First-principles data

Q: What does rev-vdW-DF2 give for ScHf2Ga9 (P4/mmm)?
A: The density of states within about 0.4 eV of the Fermi energy is 0.342 states/eV per atom.